Computed values

## tetragonal Co$_{4}$Pt$_{5}$ in I4/mmm, no. 139
r²SCAN results
mean interband ε2 from 800 to 2500 nm: 75